With transition-state theory on HSE06-D3(BJ)//r2SCAN+rVV10, we obtain for the reaction Ru(acac)(CO)2* + H2 → RuH(CO)2* + Hacac on amorphous SiO2 with 4.1 OH per nm², carrying the product of O-H* + Ru(acac)2(CO)2 → O-Ru(acac)(CO)2* + Hacac (A = 1.45 nm², P = 10 Pa) (remark: not checked against measurements; one patch of a glass that a learned potential made; the precursor's own reaction is doubtful; the slab has a lower form) a lg(r_net / s⁻¹) per site, competing pathways excluded, T = 150 °C of -0.6, a lg(r_net / s⁻¹) per site, competing pathways excluded, T = 250 °C of -0.1, a lg(r_net / s⁻¹) per site, competing pathways excluded, T = 350 °C of 0.2 and a lg(r_net / s⁻¹) per site, competing pathways excluded, T = 450 °C of 0.4.

Calculations on (tert-butylimido)tris(dimethylamido)tantalum adsorbed on bare copper(111) (lateral cell area: 1.48 nm²) with r2SCAN+rVV10 yield a molecular adsorption energy (negative if bound) of -2.03 eV.

With transition-state theory on HSE06-D3(BJ)//r2SCAN+rVV10, we obtain for the reaction Ru(chd)(CO)2* + H2 → RuH(CO)2(chd·H)* (and then RuC8H10O2 leaves to the gas) on a-Ta2O5:OH (4.7 per nm²) with Ru(chd)(CO)2* from the Ru(chd)(CO)3 → Ru(chd)(CO)2* + CO step (A = 1.27 nm², P = 10 Pa) (remark: not checked against measurements; a higher saddle may lie on the way; a lower path may exist; one patch of a glass that a learned potential made; the precursor's own reaction is doubtful; the saddle may be that of another motion; the slab has a lower form) a log10 of the first-order rate constant for reaction of the adsorbed species, in s⁻¹, at 250 °C of 3.5.

With rev-vdW-DF2//r2SCAN+rVV10, we obtain for the reaction Ru(dmbd)(CO)3 → RuC9H10O3* (in which its C bonds to the surface's O; Ru(dmbd)(CO)3 = tricarbonyl(2,3-dimethylbutadiene)ruthenium) on bare a-HfO2 (lateral cell area: 1.19 nm²) (remark: not checked against measurements; one patch of a glass that a learned potential made) an energy change of reaction from isolated reactants to adsorbed products of -1.19 eV.

With transition-state theory on optB88-vdW//r2SCAN+rVV10, we obtain for the reaction Ru(tmm)(CO)3 → Ru(CO)3* + tmm* (Ru(tmm)(CO)3 = tricarbonyl(trimethylenemethane)ruthenium) on W(110) surface covered by half a monolayer of oxygen on triply coordinated sites in a (2×1) pattern (A = 1.13 nm², P = 10 Pa) (remark: r2SCAN+rVV10 missed its lab check on sticking probabilities; a bond of the adsorbed molecule is much longer than in the gas; a lower, reacted state exists; a structure isn't fully relaxed; the saddle covers only part of the step; the saddle may be that of another motion; with estimated vibrations) a log10 of the first-order rate constant for reaction of the adsorbed species, in s⁻¹, at 250 °C of 4.6.

Calculations on the reaction [C4H9O3P]H* + Hf(NMe2)4 → [C4H9O3P]Hf(NMe2)3* + HNMe2 (Hf(NMe2)4 = tetrakis(dimethylamido)hafnium) at a full inhibitor layer of butylphosphonic acid (bound by BuPO3H2 → PC4H10O3* + ½ H2; 5.4 per nm²), less one molecule per cell, on bare cobalt(0001) (A = 1.47 nm², P = 10 Pa) with transition-state theory on optB88-vdW//r2SCAN+rVV10 (remark: not checked against measurements; an unconfirmed saddle; with estimated vibrations) yield an Arrhenius activation energy at 250 °C, relative to the adsorbed state of 1.84 eV, a log10 of the first-order rate constant for reaction of the adsorbed species, in s⁻¹, at 250 °C of -7.8 and a lg of the reactive collision probability at the surface at 250 °C of -19.0.

With ωB97M-V//r2SCAN+rVV10, we obtain for a full inhibitor layer of butanethiol (bound by BuSH + OH* → C4H9S* + H2O) on OH/H2O-terminated GaN(0001), with OH on 3/4 and H2O on 1/4 of the topmost Ga atoms (supercell area 1.05 nm², surface density 2.9 molecules per nm²) (remark: r2SCAN+rVV10 missed its lab check on layers' densities and losses; another form might fill its gaps; the slab has a lower form; this layer may not form) an average reaction energy per molecule of -0.10 eV.

Calculations on tetrakis(dimethylamido)hafnium adsorbed on a full inhibitor layer of (dimethylamino)trimethylsilane (bound by SiMe3(NMe2) + H* → SiC3H9* + C2H7N; 3.3 per nm²), less one molecule per cell, on Si0.5Ge0.5(100) surface in which each Si–Ge dimer has OH on Si and H on Ge, with the OH alternating between the two sides of the row (A = 1.22 nm², P = 10 Pa) with transition-state theory on ωB97M-V//r2SCAN+rVV10 (remark: not checked against measurements; one random arrangement of the alloy; with estimated vibrations) yield a log10 of the equilibrium fractional coverage by the intact molecule at 250 °C, ignoring reactions of -6.8.

With HSE06-D3(BJ)//r2SCAN+rVV10, we obtain for the reaction O-[C3H9Si]* + MoCl5 → O-MoCl4* + [C3H9Si]Cl at a full inhibitor layer of (dimethylamino)trimethylsilane (bound by SiMe3(NMe2) + H* → SiC3H9* + C2H7N; 2.7 per nm²), less one molecule per cell, on amorphous MoO3 with 4.1 OH/nm² (model of the native oxide on Mo) (lateral cell area: 1.46 nm²) (remark: not checked against measurements; its electronic state is in doubt; may be too low, as electrons probably enter the slab's coarsely sampled conduction band; one patch of a glass that a learned potential made) a ΔE‡ relative to the separated reactants of 1.72 eV and an energy barrier with respect to the adsorbed state of 2.98 eV.

Calculations on the reaction CoCp(CO)2 → C7H4CoO2* + H* (by C-H scission; CoCp(CO)2 = dicarbonyl(cyclopentadienyl)cobalt) on bare molybdenum(110) (lateral cell area: 1.12 nm²) with rev-vdW-DF2//r2SCAN+rVV10 (remark: r2SCAN+rVV10 missed its lab check on barriers) yield a ΔE‡ relative to the separated reactants of -3.62 eV.

With optB88-vdW//r2SCAN+rVV10, we obtain for the reaction Mo(CO)6 → Mo(CO)5* + CO* at a full inhibitor layer of 3-hexyne (bound by hexyne → C6H9* + ½ H2; 2.8 per nm²) on bare TiN(100) surface (lateral cell area: 1.78 nm²) (remark: not checked against measurements; from a constrained structure, not a true saddle; its electronic state is in doubt) an energy barrier with respect to the adsorbed state of 1.29 eV.

Calculations on the reaction MoO2Cl2 → MoO2Cl* + Cl* on dimerized Ge(100)-(2×1) surface saturated with one H atom per dimer atom (A = 1.28 nm², P = 10 Pa) with transition-state theory on optB88-vdW//r2SCAN+rVV10 (remark: r2SCAN+rVV10 missed its lab check on sticking probabilities; a lower path may exist; with estimated vibrations) yield a log10 of the first-order rate constant for reaction of the adsorbed species, in s⁻¹, at 250 °C of -2.6.

Calculations on MoCl5 adsorbed on a full inhibitor layer of trimethoxy(phenyl)silane (bound by SiPh(OMe)3 + H* → SiC8H11O2* + CH4O; 1.8 per nm²), less one molecule per cell, on amorphous Al2O3 with 7.2 OH/nm² (lateral cell area: 1.11 nm²) with rev-vdW-DF2//r2SCAN+rVV10 (remark: not checked against measurements; one patch of a glass that a learned potential made; the slab has a lower form) yield a molecular adsorption energy (negative if bound) of -1.45 eV.

With rev-vdW-DF2//r2SCAN+rVV10, we obtain for tetrakis(dimethylamido)hafnium adsorbed on a full inhibitor layer of octylphosphonic acid (bound by OctPO3H2 + NH2* → PC8H18O3* + NH3; 4.3 per nm²) on NH2/NH-terminated amorphous Si3N4 (4.3 NH2/nm², 4.3 NH/nm²) (lateral cell area: 1.16 nm²) (remark: not checked against measurements; one patch of a glass that a learned potential made; the slab has a lower form) a molecular adsorption energy (negative if bound) of -0.52 eV.

With transition-state theory on rev-vdW-DF2//r2SCAN+rVV10, we obtain for the reaction RuO4 → RuO3* + O* at a full inhibitor layer of 1-octanethiol (bound by OctSH → C8H17S* + ½ H2; 5.7 per nm²), less one molecule per cell, on bare ruthenium(0001) (A = 1.57 nm², P = 10 Pa) (remark: not checked against measurements; from a constrained structure, not a true saddle; the reference layer relaxed to a lower form; with estimated vibrations) a log10 of the reverse rate constant in s⁻¹ at 250 °C of 11.7.

Calculations on H2 adsorbed on amorphous TiO2 with 4.1 OH per nm² after the reaction O-H* + Mo(PhEt)2 → O-Mo(PhEt)(PhEt·H)* (lateral cell area: 1.46 nm²) with r2SCAN+rVV10 (remark: not checked against measurements; one patch of a glass that a learned potential made; the precursor's own reaction is doubtful) yield a molecular adsorption energy (negative if bound) of -0.08 eV.

With r2SCAN+rVV10, we obtain for tetrakis(dimethylamido)hafnium adsorbed on a full inhibitor layer of butanethiol (bound by BuSH + OH* → C4H9S* + H2O; 3.8 per nm²) on disordered RuO2 layer on Ru(0001), with 3.8 OH per nm² (a model of ruthenium's native oxide) (1.57 nm² cell) (remark: not checked against measurements; includes a rearrangement of the surface; its electronic state is in doubt; one patch of a glass that a learned potential made) a molecular adsorption energy (negative if bound) of -1.15 eV.

Calculations on the reaction O-H* + HfCl4 → O-HfCl3* + HCl at a full inhibitor layer of aniline (bound by aniline + OH* → C6H6N* + H2O; 3.3 per nm²) on hydroxylated hexagonal La2O3(0001) (10.0 OH/nm²) (lateral cell area: 1.20 nm²) with rev-vdW-DF2//r2SCAN+rVV10 (remark: not checked against measurements; the slab has a lower form; the surface has many forms, and lower ones may exist) yield an overall reaction energy, separated reactants to separated products of 0.92 eV.

Calculations on the reaction O-H* + HfCp(NMe2)3 → O-Hf(C5H5)(NMe2)2* + HNMe2 (HfCp(NMe2)3 = (cyclopentadienyl)tris(dimethylamido)hafnium) on (0001) facet of wurtzite-type ZnO bearing 5.6 bridging hydroxyl (OH) groups per square nanometer (lateral cell area: 1.08 nm²) with r2SCAN+rVV10 (remark: this method missed its lab check on barriers; a lower path may exist; other bonds change too; the polar slab has an unscreened field) yield a ΔE‡ relative to the separated reactants of -2.19 eV.

Calculations on the reaction [C4H9S]* + MoO2Cl2 → Cl* + [C4H9S]MoO2Cl* at a full inhibitor layer of butanethiol (bound by BuSH + OH* → C4H9S* + H2O; 3.0 per nm²) on hydroxylated m-ZrO2(-111) with 4.5 bridging OH/nm² (lateral cell area: 1.33 nm²) with optB88-vdW//r2SCAN+rVV10 (remark: not checked against measurements; in the adsorbed product the ligand only bridges to the surface) yield an energy change of reaction from isolated reactants to adsorbed products of -2.20 eV.

With transition-state theory on optB88-vdW//r2SCAN+rVV10, we obtain for the reaction C5H7O2* + H2O → Hacac + OH* at a full inhibitor layer of acetylacetone (enol) (bound by Hacac → C5H7O2* + ½ H2; 2.4 per nm²) on bare platinum(111) (A = 1.67 nm², P = 10 Pa) (remark: r2SCAN+rVV10 missed its lab check on layers' densities and losses; a higher saddle may lie on the way) an Arrhenius activation energy at 250 °C, relative to the adsorbed state of 1.30 eV, a log10 of the first-order rate constant for reaction of the adsorbed species, in s⁻¹, at 250 °C of -0.3 and a lg of the reactive collision probability at the surface at 250 °C of -13.0.

Calculations on the reaction Si-H* + HfCl4 → Si-HfCl3* + HCl on dimerized Si(100)-(2×1) slab bearing one NH2 per dimer along one side of the row and one H per dimer along the other (A = 1.18 nm², P = 10 Pa) with transition-state theory on HSE06-D3(BJ)//r2SCAN+rVV10 (remark: r2SCAN+rVV10 missed its lab check on sticking probabilities; with estimated vibrations) yield a lg(r_net / s⁻¹) per site, competing pathways excluded, T = 150 °C of -12.2, a lg(r_net / s⁻¹) per site, competing pathways excluded, T = 250 °C of -7.1, a lg(r_net / s⁻¹) per site, competing pathways excluded, T = 350 °C of -3.7 and a lg(r_net / s⁻¹) per site, competing pathways excluded, T = 450 °C of -2.4.

With HSE06-D3(BJ)//r2SCAN+rVV10, we obtain for the reaction Mo(MeCp)(CO)2(NO) → Mo(MeCp)(CO)(NO)* + CO (Mo(MeCp)(CO)2(NO) = dicarbonyl(methylcyclopentadienyl)(nitrosyl)molybdenum) on a-WO3 surface (4.1 OH nm⁻²) representing the native oxide of tungsten (lateral cell area: 1.46 nm²) (remark: r2SCAN+rVV10 missed its lab check on barriers; a lower path may exist; its electronic state is in doubt; one patch of a glass that a learned potential made) an energy barrier with respect to the adsorbed state of 1.39 eV and a ΔE‡ relative to the separated reactants of 0.64 eV.